Calculated properties

Within hybrid DFT (HSE06), neutral V_As (site 2 of 4) in rhombohedral Ga₇P₃As₄ (#160) (42-atom simulation cell, with respect to the elemental phases) (remark: doubtful: it includes the strain energy of another functional's geometry) is found to have an energy of formation of 3.73 eV. Neutral V_Al in tetragonal CaPtZnAl₂ (#107) (25-atom simulation cell, with respect to the elemental phases) was studied in r2SCAN+D3(BJ)-ATM, where its energy of formation equals 1.96 eV. Within DFT (PBEsol), a neutral V-on-Zr antisite in Zr2VCo3 (R-3m) (24-atom cell, from the pure elements) is found to have an energy of formation of 0.86 eV. Neutral V_Ag (site 1 of 2) in triclinic SrAg₂SnS₃Se (#1) (32-atom simulation cell, with respect to the elemental phases) was studied in DFT (PBEsol), where its energy of formation equals 0.08 eV. Neutral V_Ni (site 1 of 4) in tetragonal MgNi₉Ge₂ (#123) (48-atom simulation cell, with respect to the elemental phases) was studied in PET-OMat-S (machine-learned potential), where its energy of formation equals 1.23 eV. A neutral O interstitial in Ti3Cu2O (P4132) (24-atom cell, from the pure elements) was studied in hybrid DFT (HSE06) (remark: doubtful: it includes the strain energy of another functional's geometry), where its energy of formation equals -3.22 eV. Neutral V_Sn in orthorhombic CsKZnSn (#40) (32-atom simulation cell, with respect to the elemental phases) was studied in hybrid DFT (HSE06) (remark: doubtful: it includes the strain energy of another functional's geometry), where its energy of formation equals 2.08 eV. A neutral Cd interstitial in CdHg5STe5 (Cm) (36-atom cell, from the pure elements) was studied in hybrid DFT (HSE06) (remark: doubtful: it includes the strain energy of another functional's geometry), where its energy of formation equals 1.03 eV. Neutral Pt_Si (site 2 of 2) in monoclinic LaThPt₄Si₄ (#12) (30-atom simulation cell, with respect to the elemental phases) was studied in DFT (r2SCAN), where its energy of formation equals -0.10 eV. Within DFT (r2SCAN), neutral V_Si in tetragonal Au₆Si (#123) (28-atom supercell, Si-rich conditions) (remark: doubtful) is found to have an energy of formation of 0.45 eV. Within DFT (PBEsol), a neutral Li interstitial in Sr2Au2PAs (P-6m2) (24-atom cell, from the pure elements) is found to have an energy of formation of 1.25 eV. Neutral Y_Te in tetragonal Y₅SnTe₄ (#87) (30-atom simulation cell, with respect to the elemental phases) was studied in DFT (PBEsol), where its energy of formation equals 5.16 eV. Within PET-OMat-S (machine-learned potential), neutral Mgᵢ in orthorhombic MgZn₆Ga₂ (#71) (27-atom simulation cell, with respect to the elemental phases) (remark: doubtful: a label or description may not fit the structure that was computed) is found to have an energy of formation of -0.07 eV. Neutral V_Ga in rhombohedral ordered Ga₀.₅Al₀.₅Bi (#160) (28-atom simulation cell, with respect to the elemental phases) was studied in PET-MAD-S 1.6 (machine-learned potential), where its energy of formation equals 1.51 eV. A neutral Nb vacancy (site 1 of 3) in NbVC (P3m1) (36-atom cell, from the pure elements) was studied in DFT (r2SCAN), where its energy of formation equals 4.52 eV. A neutral Pt vacancy (site 1 of 2) in TaPt (Pmma) (24-atom cell, Ta-rich) was studied in r2SCAN+SOC (remark: doubtful: it includes the strain energy of another functional's geometry), where its energy of formation equals 2.16 eV. Neutral V_N in hexagonal Zr₂ZnN (#194) (32-atom simulation cell, with respect to the elemental phases) was studied in PET-MAD-S 1.6 (machine-learned potential), where its energy of formation equals 4.42 eV. A neutral Si vacancy (site 3 of 3) in TiRu6Si5 (C2/m) (36-atom cell, from the pure elements) was studied in hybrid DFT (HSE06) (remark: doubtful: it includes the strain energy of another functional's geometry), where its energy of formation equals 1.29 eV. Within PET-MAD-S 1.6 (machine-learned potential), neutral Mo_Ta (next to 8 Ta) in triclinic Ta₇Mo (#2) (32-atom supercell, Ta-rich conditions) is found to have an energy of formation of -0.06 eV. Neutral Mg_Ga (3-fold site) in monoclinic Mg₂La₃Ga₉ (#12) (28-atom simulation cell, with respect to the elemental phases) was studied in DFT (PBEsol), where its energy of formation equals 0.66 eV. Neutral Baᵢ in tetragonal ordered Ba₀.₅Sr₀.₅Zn (#123) (32-atom simulation cell, with respect to the elemental phases) was studied in MACE-MPA-0 (machine-learned potential), where its energy of formation equals 1.65 eV. Within PET-OMat-S (machine-learned potential), a neutral Na vacancy in CsNaTlBi (R3m) (32-atom cell, from the pure elements) is found to have an energy of formation of 0.84 eV. Within hybrid DFT (HSE06), neutral Zn_Cu in cubic MgScCuZn (#216) (32-atom simulation cell, with respect to the elemental phases) (remark: doubtful: it includes the strain energy of another functional's geometry) is found to have an energy of formation of -0.17 eV. Neutral V_Ti (site 2 of 2) in tetragonal Ti₃NbPt₁₂ (#123) (32-atom simulation cell, with respect to the elemental phases) was studied in MACE-MPA-0 (machine-learned potential), where its energy of formation equals 2.83 eV. Neutral V_Au (next to 11 Au, 1 Ba and 1 Zn) in triclinic BaAu₁₁Zn (#2) (26-atom simulation cell, with respect to the elemental phases) was studied in DFT (r2SCAN), where its energy of formation equals 0.29 eV. Within optPBE-vdW, a neutral Mo vacancy in MoPtPdNi (P4mm) (32-atom cell, from the pure elements) (remark: doubtful: it includes the strain energy of another functional's geometry) is found to have an energy of formation of 1.80 eV. Within PET-OMat-S (machine-learned potential), neutral V_Se (next to 4 Hg) in trigonal Cd₃Hg₃S₄Se₂ (#156) (36-atom simulation cell, with respect to the elemental phases) is found to have an energy of formation of 1.46 eV. Within r2SCAN-L, neutral V_Ga (next to 2 As, 1 P and 1 Sb) in orthorhombic ordered GaP₀.₂₅As₀.₅Sb₀.₂₅ (#38) (32-atom simulation cell, with respect to the elemental phases) (remark: doubtful: it includes the strain energy of another functional's geometry) is found to have an energy of formation of 2.49 eV. Within DFT (r2SCAN), neutral V_Na in rhombohedral NaBa₃SbO₆ (#167) (44-atom simulation cell, with respect to the elemental phases) is found to have an energy of formation of 4.15 eV. Within DFT (r2SCAN), neutral V_S (site 1 of 4) in monoclinic In₅S₇ (#12) (36-atom supercell, S-rich conditions) is found to have an energy of formation of 2.11 eV. A neutral Sb interstitial in CaScSb (P4/nmm) (24-atom cell, from the pure elements) was studied in hybrid DFT (HSE06) (remark: doubtful: it includes the strain energy of another functional's geometry), where its energy of formation equals 2.50 eV. Within MACE-MPA-0 (machine-learned potential), neutral V_Fe in tetragonal Hf₄FeZn₃ (#123) (32-atom simulation cell, with respect to the elemental phases) is found to have an energy of formation of 1.56 eV.